monoclinic MgBe₄Ga₂Si₂N₈ (P2/c) was studied in DFT-r2SCAN, where its atomic volume equals 9.4 Å³/atom.
Within DFT-r2SCAN, CdAlAsS (Pca21) is found to have an atomic volume of 23.9 Å³/atom.